Calculated properties

| Crystal | Symmetry | System | Theory | Remark | Result |
|---|---|---|---|---|---|
| bare (111) face of copper | - | tetrakis(ethylmethylamido)hafnium adsorbed on a full inhibitor layer of acetylacetone (enol) (bound by Hacac → C5H7O2* + ½ H2; 2.7 per nm²), less one molecule per cell,, supercell area 1.48 nm², p_gas = 10 Pa | transition-state theory on r2SCAN+rVV10 | not checked against measurements; with estimated vibrations | log10 θeq of the intact molecule at 250 °C, neglecting reactions -6.2 |
| SiO2 film on Si3N4 | - | interstitial Na (charge +1; 2.9 Å into the amorphous SiO2 from the interface; nearest its centre are Na at 0.0 Å, O at 2.4 Å and O at 2.5 Å) in a stack | PBEsol on HSE06 geometries | atoms' shifts narrowly missed their lab check; one small model of the interface | average initial-state Si 2p BE shift due to the defect for 2 atoms 3.6 Å from its center 0.62 eV; initial-state Si 2p XPS shift produced by the defect at a single atomic site 3.7 Å from its center 0.77 eV |
| a Si dangling bond (backed by three Si) near the interface of La-doped HfO2/SiO2 on Si(001) | - | 0.7 Å into the Si from interface 4, the lower (001) face of Si against SiO2 | HISS | one site in one model; the same calculation in HSE06 failed its lab check | effective correlation energy U_eff at charge state 0 1.14 eV |
| low quartz (silicon(IV) oxide) | - | silicon–oxygen divacancy, spin magnetic moments of 0 and 1 μB in charge states +2 and +1, respectively, metastable in charge state +2 | HSE | a lower electronic state was found; it has rearranged away from the named sites; one charge is never the lowest (negative U); an unsure charge correction; such values missed their lab check | energy released on relaxing charge state +1 from the equilibrium geometry of charge state +2 to its own 4.06 eV |
| hydroxylated (-111) face of monoclinic-phase ZrO2 bearing 4.5 bridging OH groups per square nanometer | - | surface O atom (bonded to Zr, and to Mo of the adsorbate; 0.8 Å above the adsorbate-free surface's top heavy atom) beside the adsorbed product of the step O-H* + MoO2Cl2 → O-MoO2Cl* + HCl, adsorption density 0.75 nm⁻² | r2SCAN on r2SCAN+rVV10 geometries | the product may have lower forms | initial-state Bader charge of O (no core hole) -1.01 e; net Bader charge of the core-ionized oxygen atom, core-hole charge included -0.66 e |
| cyclo[CH2CH2CHCHCH] adsorbed on Ni/Si-terminated NiSi(010) (axes b < a < c) | - | - | rev-vdW-DF2 | - | shortest adsorbate-to-substrate C–Si bond distance 1.89 Å; longest C-C bond length in the adsorbate 1.57 Å |
| bare (0001) face of ruthenium | - | reaction PhPO3H2 → C6H6O3P* + H* (by C-H scission; PhPO3H2 = phenylphosphonic acid), supercell area 1.01 nm², p_gas = 10 Pa | transition-state theory on rev-vdW-DF2//r2SCAN+rVV10 | this method missed its lab check on sticking probabilities; with estimated vibrations | base-10 logarithm of the unimolecular rate constant from the adsorbed state in s⁻¹ at 250 °C 6.2 |
| Ca-doped tetragonal (P42/nmc) Hf0.5Zr0.5O2 with Ca on 3.12% of cation sites and compensating vacancies on 1.56% of O sites | - | in-plane lattice fixed to the polar phase's (111) plane at +1% biaxial strain, most stable orientation of this phase, one Zr16Hf15CaO63 special quasirandom structure | r2SCAN+rVV10 | - | mass per unit volume 8.006 g/cm³; effective polar phonon frequency 165 1/cm |
| first transition state in the aqueous cleavage of the Al-N bond of [Al(OH)3-NH2]⁻ (a cluster model of AlN in an alkali) by HF with H3O⁺ | - | 3 further explicit waters, etchant at 1 mol/L, its parts already together, a path on which the metal first binds the new group; at this point: Al-F forms and 3 H transfers | B3LYP-D4/C-PCM | - | Al–N distance to the leaving group 1.977 Å; unsigned wavenumber of the imaginary mode 81 1/cm; length of the forming Al–F bond 2.512 Å; angle between the forming bond and the leaving-group bond 174 ° |
| amorphous multicomponent oxide with In, Ga and Zn cations in a mole ratio of 2:3:1 | - | Ga atom (with a share of the trapped electrons; neighbours O at 1.89, 1.90 and 1.93 Å; nearest metal In at 2.60 Å; 2.55 Å from the defect) at interstitial H (charge -1; as a hydroxyl; nearest metals Ga at 2.5 Å, In at 2.5 Å, Ga at 2.6 Å, Ga at 3.0 Å and Ga at 3.0 Å) | r²SCAN | not checked against measurements; a learned potential made the glass; it may ionize in a larger cell; metals trap two of the electrons, and in HSE06 such forms are almost never as stable as charge +1; without the cell's charged background, about 0.2 eV higher per unit of positive charge; with the core hole its sign may differ | initial-state contribution to the Ga 1s binding energy shift from the average over Ga atoms in the defect-free film -0.06 eV; initial-state Ga 1s core-level shift (CLS) from the same atom's binding energy in the pristine structure -0.04 eV |
| MoO2 on the (111) surface of molybdenum | - | - | detailed balance with unit sticking on r2SCAN+rVV10//rev-vdW-DF2 | the same calculation in rev-vdW-DF2 missed its lab check on binding energies | log10 k_des(200 °C) in s⁻¹ -62.8; log10 k_des(300 °C) in s⁻¹ -48.6; log10 k_des(400 °C) in s⁻¹ -38.7 |
| vacant O site in amorphous In–Zn oxide (In:Zn = 1:3) | - | 153-atom supercell, sample 5 | HSE06 (relaxed in HSE06) | a learned potential made the glass; not checked against measurements | long-range migration barrier from the lowest-energy site, charge state +2 1.31 eV |
| aluminum replacing hafnium paired with a vacancy of oxygen at the 180-degree domain wall on (010) in polar orthorhombic (Pca21) Hf0.5Zr0.5O2 | - | charge state +1, 3-fold O site, defect positions (0, 0, 0) and (-0.25, -0.25, -0.25) in the cell of the nonpolar parent phase, alternating cation layers along c, tetragonal pattern and polar-layer registry preserved, 1 defect/53 Å² of wall, O atoms stay in their cation tetrahedra as the wall advances | r2SCAN on r2SCAN+rVV10 geometries | not checked against measurements | intrinsic domain-wall motion barrier (no defect) for the same wall area 0.158 eV |
| amorphous InGaZnO4 (cooled at 270 K/ps) | - | O atom (bonded to 2 In and 1 Ga; 3.41 Å from the defect) at an O vacancy holding one H (charge +1; as H on metal; the missing O was bonded to 1 In, 1 Ga and 1 Zn; nearest metals Ga at 1.8 Å, Zn at 1.9 Å, In at 2.2 Å, Zn at 3.2 Å and Ga at 3.2 Å) | HSE06 on r2SCAN geometries | such values missed their lab check; a learned potential made the glass | ¹⁷O QCC (C_Q) 5.14 MHz |
| an isolated pair of neutral Os and Bi atoms | - | lowest electronic state found, relative to the separate atoms | scalar-relativistic LDA | not checked against measurements; lacks spin-orbit coupling, which matters here | energy relative to the separated atoms at R = 1.2 Å 152.7 eV; energy relative to the separated atoms at R = 1.3 Å 98.76 eV; energy relative to the separated atoms at R = 1.4 Å 63.33 eV; energy relative to the separated atoms at R = 1.5 Å 39.88 eV; energy relative to the separated atoms at R = 1.6 Å 24.57 eV; energy relative to the separated atoms at R = 1.8 Å 6.639 eV |
| wurtzite Al0.75Sc0.25N with 12.5% Y on the cation sublattice | - | no applied stress, one quasirandom Al30Sc12Y6N48 supercell, lowest-energy route found for polarity inversion of 48 f.u., path unconstrained | r²SCAN | not checked against measurements | barrier height for polarization switching 48.9 meV per formula unit |
| missing O atom with H added, near the boundary of amorphous Al2O3 on amorphous InGaZnO4 | - | 6.6 Å from interface 2 on the amorphous InGaZnO4 side | HISS | one site in one model; a metastable level in HSE06; the passivant doesn't stay bonded at the defect; includes a wider rearrangement of the stack; the same calculation in HSE06 missed its lab check | (+2/+1) charge transition level above the a-InGaZnO4 VBM 2.09 eV |
| wurtzite AlN with Ca on 25% of the cation sites and Hf on 25% of the cation sites | - | stress-free, one quasi-random Al24Ca12Hf12N48 cell, single domain | DFT-LDA | not checked against measurements | elastic stiffness constant C11 230 GPa; elastic stiffness constant C12 138 GPa; elastic stiffness constant C13 114 GPa; elastic stiffness constant C33 132 GPa; elastic stiffness constant C44 78 GPa |
| tetragonal (P42/nmc) ZrO2 doped with Si on 6.25% of the cation sites, plus uncompensated vacancies on 1.56% of the O sites | - | fully relaxed, single Zr30Si2O63 SQS | r2SCAN+rVV10 | - | mean BEC of Si 3.68 e; mean BEC of Zr 5.36 e; mean BEC of O -2.67 e |
| cubic elemental rhodium (Rh) | Fm-3m | Zn_Rh at the 60° 1/2⟨110⟩ dislocation, b = 1/2⟨110⟩, ξ ∥ ⟨110⟩, (111) glide plane, defect repeated periodically every 8.0 Å along the line | GGA-PBEsol | the same calculation in r2SCAN missed its lab check in other metals | binding energy to the dislocation (positive = attractive) 0.31 eV |
| Ta–O bond scission in TaO(OH)2-OTaO(OH)2, a molecular model of Ta2O5, via acidic hydrolysis with H3O⁺ in water | - | 1 M etchant, +4 explicit H2O, hydrolytic cleavage | ωB97M-V/SMD//B3LYP-D4 | this method missed its lab check; the metal has fewer neighbors than in many solids, so may react far more easily than its film; the metal may hold too few waters; ωB97M-V's barriers on metals are below measured ones; forms with a further bridge, which can be much lower, were left out | Δ‡G at 25 °C (greatest increase from the reactants or any preceding local minimum) 71.0 kJ/mol; log₁₀(k_TST/s⁻¹) per bond (25 °C, [etchant] = 1 M) 0.4 |
| gas-phase reaction SiMe3(OMe) + H2O → SiMe3(OH) + MeOH | - | - | ωB97M(2)//PBE0-D3(BJ) | not checked against measurements | reaction enthalpy at 298 K 4.7 kJ/mol |
| wurtzite AlN with a nitrogen vacancy at a 180° domain wall on the (21-30) plane | - | IDB* inversion boundary, one kink per 2½ unit cells, kink-migration step, biaxial strain of -2% ⊥ P, defect charge q = +1, one defect per 81 Å² of boundary | r2SCAN+rVV10 | not checked against measurements; uncorrected for its images' field, which can attract the wall | easier-direction activation barrier for a domain-wall step across the defect 0.758 eV; energy barrier for the domain wall to step through the defect in the harder direction 0.763 eV; overall DW propagation barrier across the defect site (easier direction) 1.547 eV; overall energy barrier for the domain wall to pass the defect, harder direction 1.576 eV |
| sapphire (aluminum(III) oxide) | - | Al-site Sb, charge +1, spin 1/2, about C3 symmetry, nucleus: Al with 6 O at 1.84 to 1.98 Å, 3.25 Å from the atom with the most spin, mean of 3 alike | HSE | this charge is never the stable one; the isotropic part lacks core polarization | smallest-magnitude principal component of A(²⁷Al) -2.36 MHz; intermediate-magnitude principal component of A(²⁷Al) -3.39 MHz; principal ²⁷Al hyperfine coupling of largest magnitude -4.16 MHz |
| H/Ge(100)-(2×1) at one H per dimer atom | - | reaction Ge-H* + SiH2Cl2 → Ge-SiH2Cl* + HCl, supercell area 1.28 nm², p_gas = 10 Pa | transition-state theory on optB88-vdW//r2SCAN+rVV10 | r2SCAN+rVV10 missed its lab check on sticking probabilities; with estimated vibrations | base-10 logarithm of the unimolecular rate constant from the adsorbed state in s⁻¹ at 250 °C -2.2 |
| cubic platinum dialuminide (PtAl2) | Fm-3m | (3 3 1) facet, outer planes as cut: Pt/Al/Al/Pt at depths of 0.0/0.3/1.0/1.4 Å | rev-vdW-DF2 | not checked against measurements | surface formation energy (at mid-range chemical potentials) 1.83 J/m2; surface formation energy (Al-poor limit) 1.76 J/m2; surface formation energy (Al-rich limit) 1.91 J/m2 |
| Mn substituting for Al at the Σ3 (111)[1-10] symmetric tilt grain boundary in CsCl-type RuAl | - | 1.62 solute atoms per nm² | r²SCAN | the solute's site lies off the boundary plane | shortest Mn–Ru interatomic distance 2.54 Å; shortest Mn–Al interatomic distance 3.05 Å; Bader charge of the Mn solute 0.72 e; change in grain boundary normal expansion with respect to the clean boundary -0.01 Å; m_Mn, magnetic moment of the Mn solute 3.25 μ_B |
| gas-phase dissociation Mg(OEt)2⁺ → Mg(OEt)⁺ + OEt | - | - | ωB97M-V//ωB97X-D3(BJ) | not checked against measurements; a structure keeps a stray imaginary mode | dissociation energy (T = 0 K) 2.24 eV |
| dissociation of adsorbed Al(C2H5)2Cl into Al(C2H5)2* and Cl* on Al-terminated Al3Ti(110) | - | - | RPBE//rev-vdW-DF2 | only an estimate, as no saddle converged | intrinsic activation energy of the surface step, from the adsorbed reactant 0.09 eV; apparent activation energy relative to the gas-phase reactant -0.15 eV |
| amorphous HfO2 with 6.7 OH per nm² | - | H2O adsorbed on a full inhibitor layer of chlorotrimethylsilane (bound by SiMe3Cl + H* → SiC3H9* + HCl; 2.5 per nm²), 1.19 nm² cell | rev-vdW-DF2//r2SCAN+rVV10 | r2SCAN+rVV10 missed its lab check on layers' densities and losses; one patch of a glass that a learned potential made | non-dissociative adsorption energy (negative if bound) -0.85 eV |
| gaseous AsPhCl2 | - | name: dichloro(phenyl)arsine | ωB97X-D3(BJ) | - | Hirshfeld charge of the arsenic atom 0.31 e; Hirshfeld charge on the phenyl ligand -0.01 e; Hirshfeld (stockholder) charge of each Cl atom -0.15 e |
| aqueous conversion of [SiO2F(OH)]²⁻ (tetrahedral, singlet) to [SiF(OH)5]²⁻ (octahedral, singlet) | - | balanced with H2O(l) | ωB97M-V/SMD//B3LYP-D4 with no outer waters | not checked against measurements | standard-state Gibbs free energy change (25 °C) 26.3 kJ/mol |